Computed values

Tm2S3 (space group Ia-3) by r2SCAN shifted to the HSE06 gap -> direct absorption edge (α = 10 μm⁻¹) 4.12 eV, α$_{direct}$ at λ = 589 nm 0.00 per μm, ideal solar conversion efficiency of a 0.5 micron thick PV cell without phonon-assisted absorption 0.3 %
K$_{2}$Na$_{2}$IO$_{6}$ (space group C2/m, monoclinic) by r2SCAN shifted to the HSE06 gap -> direct absorption edge (α = 10 μm⁻¹) 1.32 eV, ideal solar conversion efficiency of a 0.5 micron thick PV cell without phonon-assisted absorption 18.8 %
Fr$_{2}$NaScCl$_{6}$ (space group Fm$\bar{3}$m, cubic) by r2SCAN+rVV10 shifted to the HSE06 gap -> direct absorption edge (α = 10 μm⁻¹) 5.79 eV, α$_{direct}$ at λ = 589 nm 0.00 per μm, ideal solar conversion efficiency of a 0.5 micron thick PV cell without phonon-assisted absorption 0.0 %
Na3OCl (space group Pm-3m) by r2SCAN shifted to the HSE06 gap -> direct absorption edge (α = 10 μm⁻¹) 4.90 eV, α$_{direct}$ at λ = 589 nm 0.00 per μm, ideal solar conversion efficiency of a 0.5 micron thick PV cell without phonon-assisted absorption 0.9 %